| formula | space group | theory | remark | result |
|---|---|---|---|---|
| Sr2Ba3CdPb2Te8 | C2/m | DFT-r2SCAN | - | average bond length from Ba to its 6 closest atoms 3.446 Å; average bond length from Cd to its 6 closest atoms 3.290 Å |
| orthorhombic ordered Ba₀.₅Sr₃.₅PbTe₅ | Amm2, No. 38 | DFT-HSE06 | - | average bond length from Ba to its 6 closest atoms 3.389 Å |
| monoclinic CaBa₅O₆ | C2/m, No. 12 | DFT-HSE06 | - | average bond length from Ba to its 6 closest atoms 2.743 Å |
| monoclinic Sr₃Ba₃S₂Te₂Se₂ | P2/m, No. 10 | DFT-r2SCAN | - | average bond length from Ba to its 6 closest atoms 3.280 Å; average bond length from Sr to its 6 closest atoms 3.279 Å |
| monoclinic Bi₂Mn₂Ba | P2₁/m, No. 11 | DFT-r2SCAN | not the ground state | average bond length from Ba to its 6 closest atoms 3.566 Å |
| orthorhombic TiSrBa₅O₈ | Immm, No. 71 | DFT-HSE06 | - | average bond length from Ba to its 6 closest atoms 2.686 Å |
| monoclinic Au₃Sr₂BaO₆ | C2/m, No. 12 | DFT-r2SCAN | - | average bond length from Ba to its 6 closest atoms 2.654 Å; average bond length from Sr to its 6 closest atoms 2.516 Å |